{"compound": "amorphous InGaZnO4 of low density (5.24 g/cm³)", "system": "Zn atom (bonded to 4 O at 1.96 to 2.00 Å), defect-free, quenched sample 2", "method": "LAK on r²SCAN geometries", "remark": "such values missed their lab check; a learned potential made the glass", "quadrupole coupling C_Q of ⁶⁷Zn [MHz]": 26.6}